PBEsol+DMFT predicts that Co4Cu3Pd in P-6m2 has a largest lasting magnetic moment of any d shell in the paramagnetic regime of 1.156 μ_B, a maximum short-time (τ = 0) d-shell moment of 1.706 μ_B and a quasiparticle mass renormalization of 3.082.
PBEsol+DMFT gives FeSn5 in No. 140 a largest lasting magnetic moment of any d shell in the paramagnetic regime of 1.541 μ_B, a maximum short-time (τ = 0) d-shell moment of 2.219 μ_B and a quasiparticle mass renormalization of 2.451.
PBEsol+DMFT gives V2TiS4Se2 in No. 156 (on the lattice of V2CrS4Se2) a largest lasting magnetic moment of any d shell in the paramagnetic regime of 0.485 μ_B, a maximum short-time (τ = 0) d-shell moment of 1.816 μ_B and a quasiparticle mass renormalization of 1.390.
PBEsol+DMFT predicts that Sr2Fe4GeP3 in No. 38 has a largest lasting magnetic moment of any d shell in the paramagnetic regime of 0.234 μ_B, a maximum short-time (τ = 0) d-shell moment of 1.707 μ_B and a quasiparticle mass renormalization of 1.373.
PBEsol+DMFT gives WCo3CuAl3 in No. 99 a largest lasting magnetic moment of any d shell in the paramagnetic regime of 1.245 μ_B, a maximum short-time (τ = 0) d-shell moment of 1.712 μ_B and a quasiparticle mass renormalization of 2.519.
PBEsol+DMFT predicts that Ta5VCoSb in No. 25 has a largest lasting magnetic moment of any d shell in the paramagnetic regime of 0.648 μ_B, a maximum short-time (τ = 0) d-shell moment of 1.978 μ_B and a quasiparticle mass renormalization of 1.311.
PBEsol+DMFT predicts that Y2Co5P2 in No. 123 (+3% biaxial strain in the (001) plane) has a largest lasting magnetic moment of any d shell in the paramagnetic regime of 0.531 μ_B, a maximum short-time (τ = 0) d-shell moment of 1.488 μ_B and a quasiparticle mass renormalization of 1.645.
PBEsol+DMFT gives Ta2RhAuCo2Cd2 in No. 115 (+2% biaxial strain in the (110) plane) a largest lasting magnetic moment of any d shell in the paramagnetic regime of 0.762 μ_B, a maximum short-time (τ = 0) d-shell moment of 1.546 μ_B and a quasiparticle mass renormalization of 1.796.
PBEsol+DMFT predicts that Rb2TiWN4 in No. 82 (-1% biaxial strain in the (001) plane) has a largest lasting magnetic moment of any d shell in the paramagnetic regime of 0.033 μ_B and a maximum short-time (τ = 0) d-shell moment of 1.334 μ_B.
PBEsol+DMFT predicts that BaCoO2 in No. 67 (-1.5% biaxial strain in the (010) plane) has a largest lasting magnetic moment of any d shell in the paramagnetic regime of 2.858 μ_B and a maximum short-time (τ = 0) d-shell moment of 2.887 μ_B.
PBEsol+DMFT predicts that PdPt5 in No. 12 (at 7.5 GPa) has a largest lasting magnetic moment of any d shell in the paramagnetic regime of 0.081 μ_B, a maximum short-time (τ = 0) d-shell moment of 0.748 μ_B and a quasiparticle mass renormalization of 1.020.
PBEsol+DMFT gives NbSn in No. 139 a largest lasting magnetic moment of any d shell in the paramagnetic regime of 0.116 μ_B, a maximum short-time (τ = 0) d-shell moment of 1.729 μ_B and a quasiparticle mass renormalization of 1.121.
PBEsol+DMFT predicts that Zr6IrCo in No. 139 has a largest lasting magnetic moment of any d shell in the paramagnetic regime of 0.954 μ_B, a maximum short-time (τ = 0) d-shell moment of 1.620 μ_B and a quasiparticle mass renormalization of 1.808.
PBEsol+DMFT predicts that IrCo in No. 141 has a largest lasting magnetic moment of any d shell in the paramagnetic regime of 0.405 μ_B, a maximum short-time (τ = 0) d-shell moment of 1.535 μ_B and a quasiparticle mass renormalization of 1.526.
PBEsol+DMFT gives Mn3Pt4In in I4/mmm (remark: not the ground state) a largest lasting magnetic moment of any d shell in the paramagnetic regime of 3.897 μ_B and a maximum short-time (τ = 0) d-shell moment of 3.996 μ_B.
PBEsol+DMFT predicts that PrFe2C2 in I4/mmm has a largest lasting magnetic moment of any d shell in the paramagnetic regime of 0.171 μ_B, a maximum short-time (τ = 0) d-shell moment of 1.696 μ_B and a quasiparticle mass renormalization of 1.232.